Computed values

Si, Rh_{Si} center, uncharged, spin magnetic moment 1 μB by HSE06 (remark: rough, as its electronic state depends on the k-points) -> Rh–Si distance to the 3 nearest Si neighbors 2.32 Å, Rh–Si stretching force constant for the 3 nearest Si neighbors 8.4 eV/Å², Rh–Si distance (4th nearest Si atom) 2.32 Å, Rh–Si stretching force constant for the 4th nearest Si atom 9.1 eV/Å²
antipolar o-HfO2 (201) film (Pbca, freestanding, 8 cation layers thick), 3 adsorbed H2O per face per 74 Å² surface unit cell, indices based on a 10.0 × 5.2 × 5.0 Å unit cell by r2SCAN+rVV10 (remark: not checked against measurements) -> energy measured from the monoclinic (P21/c) bulk and a reservoir of free H2O at 0 K 233.0 meV per cation, ΔE_bulk of the parent phase relative to the m-phase (P21/c) 24.0 meV per cation
In-Ga-Zn oxide (amorphous, 1:4:1 metal atomic ratio), O atom (neighbours Ga at 1.81 Å (which has 4 O), Ga at 1.92 Å (6 O), Ga at 1.94 Å (5 O)), quenched sample no. 4, free of defects, convolved with a 1 eV broadening function, energies calibrated on the observed peak of ZnO by r2SCAN with a full core hole (remark: such values missed their lab check; a learned potential made the glass) -> O K-edge absorption onset at a cross section of 0.25 Mb 532.89 eV, center of mass of the O K-edge XAS spectrum between 528 and 548 eV 539.03 eV, E_peak (O K-edge XAS, peak 1 of 3) 534.9 eV, O K-edge XAS peak position (peak 2 of 3) 537.5 eV, energy of the 3rd of 3 absorption maxima at the oxygen K edge 541.7 eV
wurtzite GaN (P63mc), Mo on Ga's site, charge +1, spin 1, about C3v symmetry, nucleus: N with 1 Mo at 1.97 Å and 3 Ga at 1.98 to 1.99 Å, 1.97 Å from the atom with the most spin, mean of 3 alike by r2SCAN on HSE06 geometries -> ¹⁴N quadrupole coupling constant e²qQ/h -0.46 MHz, atomic spin population (Voronoi partitioning) 0.059 electrons
In-Ga-O in the amorphous phase (In:Ga at. ratio 1:5), O atom (neighbours Ga at 1.85 Å (which has 4 O), Ga at 1.89 Å (4 O), Ga at 1.89 Å (4 O)), quenched sample no. 4, free of defects, convolved with a 1 eV broadening function, energies calibrated on the observed peak of ZnO by r2SCAN with a full core hole (remark: not checked against measurements; a learned potential made the glass) -> O K-edge σ_abs at peak 1 of 3 1.50 Mb, absolute height of the 2nd of 3 peaks in the oxygen K-edge absorption spectrum 0.87 Mb, oxygen K-edge X-ray absorption cross section at peak 3 of 3 0.45 Mb
amorphous In-Ga-Zn oxide (In:Ga:Zn = 2:3:1), O atom (bonded to 1 In and 2 Ga at 1.82 to 2.17 Å), defect-free, quenched sample 8 by LAK on r2SCAN geometries (remark: such values missed their lab check; a learned potential made the glass) -> ¹⁷O C_Q 4.28 MHz
O vacancy near the amorphous HfO2/amorphous Al2O3 interface, a-Al2O3 side, 5.0 Å from interface 1, site with 3 Al nearest neighbors by TASK (remark: one site in one model; includes a wider rearrangement of the stack; a lower state of another sort isn't counted; not converged with the cell's size; an unsure charge correction; a lower structure may be missing; the same calculation in HSE06 missed its lab check) -> (+2/0) charge transition level above the VBM of amorphous HfO2 2.94 eV
one He atom on free-standing monolayer h-BN with a divacancy, at the transition state for passing through by HSE06-D3(BJ) on r2SCAN+rVV10 geometries -> largest antiparallel atomic moment, magnitude in the PAW sphere 0.66 μ_B, magnitude of the largest atomic moment in its PAW sphere 0.66 μ_B, calculated gap between the highest occupied and lowest unoccupied states at Γ for a sheet supercell of 70 atoms 3.34 eV
hexagonal SiC (P6_3mc, hexagonal), wurtzite-type, stretched along [0001] with transverse and shear stresses relaxed to zero by r2SCAN (remark: this method missed its lab check) -> ideal tensile strength σ_ideal at the first Cauchy stress maximum 48.2 GPa, ideal strength normalized by Young's modulus 0.084
ZnO(0001) (wurtzite, hydroxylated, bridging OH 5.6/nm²), band of the Zn-O stretch of OH bonded to Mo and Zn (one mode per cell) at the reacting site after the step O-H* + MoO2Cl2 → O-MoO2Cl* + HCl, supercell cross-section 1.1 nm² by PBEsol (remark: such values missed their lab check in r2SCAN+rVV10; the slab has an unscreened polarization field; the product may have lower forms) -> ν̃_harm 347 1/cm
amorphous In-Ga-Zn oxide (In:Ga:Zn = 5:1:6), O atom (bonded to 3 In and 1 Ga; 3.12 Å from the defect) at interstitial H (charge +1; as a hydroxyl; nearest metals In at 2.6 Å, Zn at 2.7 Å, In at 2.8 Å, In at 2.8 Å and Ga at 2.9 Å) by LAK on r2SCAN geometries (remark: such values missed their lab check; a learned potential made the glass) -> ¹⁷O C_Q -1.63 MHz
orthorhombic MgZnO2 (Pmc2_1, orthorhombic), Mo_{Mg} center, alloy with an ordered atomic arrangement by DD-RSH-CAM -> dNN(Mo–O) at q = +4 1.73 Å, magnitude of the Mo displacement from its lattice site for defect charge +4 0.04 Å, dNN(Mo–O) at q = +3 1.80 Å, magnitude of the Mo displacement from its lattice site for defect charge +3 0.09 Å, dNN(Mo–O) at q = +2 1.90 Å, magnitude of the Mo displacement from its lattice site for defect charge +2 0.23 Å
silanol-terminated SiO2 (α-cristobalite, (101) face) with 4.9 single ≡Si–OH sites per nm², C atom (in C6H17HfN2O; bonded to 3 H and N; 3.9 Å above the adsorbate-free surface's top heavy atom) of the adsorbed product of the step O-Hf(NEtMe)3* + H2O → O-Hf(NEtMe)2(OH)* + HNEtMe (earlier: Hf(NEtMe)4 binds at O-H and loses NEtMe as HNEtMe), θ = 0.61 nm⁻² by PBEsol ΔSCF on r2SCAN+rVV10 geometries (remark: not checked against measurements; the product may have lower forms) -> C 1s core-level shift (CLS) vs. C bonded to 3 H and N in gas-phase TEMAH, averaged over 4 such atoms -0.16 eV
gaseous SiMe2(NHtBu), name: (tert-butylamido)dimethylsilicon by G0W0@ωB97X-D3(BJ)//ωB97X-D3(BJ) (remark: not checked against measurements) -> vertical ionization energy from occupied level 19 (counted from the HOMO, degenerate levels as one) 21.9 eV, vertical ionization energy from occupied level 20 (counted from the HOMO, degenerate levels as one) 22.3 eV, vertical ionization energy from occupied level 21 (counted from the HOMO, degenerate levels as one) 22.6 eV, vertical ionization energy from occupied level 22 (counted from the HOMO, degenerate levels as one) 24.2 eV, vertical ionization energy from occupied level 23 (counted from the HOMO, degenerate levels as one) 27.4 eV
rhombohedral BaTiO3, Na_{Ba} center by r2SCAN -> dNN(Na–O) at q = +1 2.27 Å, magnitude of the Na displacement from its lattice site for defect charge +1 0.31 Å
clean Ta(110), reaction AlHMe2 → AlMe2* + H* (dissociative adsorption), periodic surface cell, 1.23 nm² by r2SCAN+rVV10 -> ZPE(product) − ZPE(separated reactants) 0.03 eV
the reaction Mo(NH2)(CO)4* → Mo(NH2)(CO)3* + CO* on Mo/N-terminated β-Mo2N(001) by harmonic transition-state theory on RPBE//rev-vdW-DF2 (remark: the barrier may be far too high, as the path may not begin at the reactant's lowest pose) -> base-10 logarithm of the per-site reverse rate constant in s⁻¹ at 300 °C and unit coverages 12.7
aqueous oxidation of the Si-P bond of Si(OH)3-PH2 (a cluster model of phosphorus-doped silicon) by HO2⁻, 3 more waters included explicitly, 1 mol dm⁻³ etchant, oxidation proceeds stepwise by ωB97M-V/C-PCM//B3LYP-D4 (remark: this method missed its lab check) -> free energy of the pre-reaction complex with respect to the isolated reactants at 25 °C -26.4 kJ/mol, relative Gibbs energy of TS1 (Si-O formation, 25 °C, separated reactants taken as zero) 13.7 kJ/mol, G(first intermediate, adduct) − G(separated reactants) at 25 °C -6.5 kJ/mol, Gibbs free energy of TS2 (Si–P bond cleavage) relative to the separated reactants at 25 °C 3.7 kJ/mol, ΔG(IM2) relative to isolated reactants (bond cleaved, new group on central atom, T = 25 °C) -31.0 kJ/mol, free-energy level of the third transition state relative to the separated reactants, P-O bond making with O-O scission, 25 °C 25.2 kJ/mol
isolated slab with 6 metal-atom layers built from bulk ferroelectric Pca21 Hf0.5Zr0.5O2 in the (001) orientation, polarization along c, alternating Hf and Zr planes, 1×2 surface cell, 2 × (OH⁻ on +P, H⁺ on −P), 2 Sc on Hf sites and 1 O vacancy per 53 Å² cell, dopants mid-film by r2SCAN+rVV10 (remark: not checked against measurements; includes a rearrangement of a face) -> Sc doping energy relative to bixbyite Sc2O3 as reactant and monoclinic HfO2 as product 0.192 eV per Sc
orthorhombic (Pca2_1) Hf0.5Zr0.5O2(001) ferroelectric capacitor with W(110) electrodes at zero bias, 8 cation planes, ordered alloy, bcc W strained to fit the film, single-domain abrupt model, P vs cubic fluorite, top-interface electrode layer of Ti instead of W, P↑ toward the top by r2SCAN+rVV10 (remark: the same calculation in HSE06 missed its lab check; a band edge is near the Fermi level in r2SCAN+rVV10, so carriers may spill into the film; electrons in the film probably pin an interface's barrier) -> electron SBH at the interface on the tail side of the polarization vector 1.36 eV, Schottky barrier for electrons ΦBn (P toward the contact) 0.27 eV, hole SBH at the interface on the tail side of the polarization vector 3.23 eV, EF − EV at the interface that the polarisation points towards 4.31 eV
H interstitial in 3:1:2 (In:Al:Zn) amorphous In-Al-Zn oxide, q = -1, H–Zn = 1.71 Å, H–In = 1.82 Å, nearest O at 2.51 Å from H by r2SCAN (remark: a learned potential made the glass; this method's wavenumbers just missed their lab check) -> highest harmonic wavenumber of H 1579 1/cm, net charge on H by Bader partitioning -0.42 e
x = 1.75 composition of a-SiOₓ modeled by Si40O70, reaction Si-O + HCl → Si-Cl + H-O of one molecule with one Si-O bond, at one 1.65 Å bond picked for a low transition state, with the attacked Si bonded to 3 O and 1 Si, and the leaving O to 2 Si at an angle of 135° to the bond, at the transition state by r2SCAN+rVV10 (remark: the glass is a bond-switching model) -> Si–O distance (attacked atom to leaving atom) 2.18 Å, Si(attacked)–Cl(molecule) distance 2.26 Å, Cl(molecule)–H(transferred) distance 2.19 Å, d(O_leaving–H_transferred) 0.98 Å
orthorhombic ZrSi2 (Cmcm, orthorhombic), Os_{i} center by optB86b-vdW on r2SCAN geometries (remark: not checked against measurements) -> heat of solution of Os from bulk osmium -0.04 eV
gaseous BH2(NHtBu), name: (tert-butylamino)borane by binary-encounter-Bethe (BEB) theory on G0W0 levels//ωB97X-D3(BJ) (remark: this method missed its lab check) -> peak value of the total electron ionisation cross-section Q_ion 16.5 Å²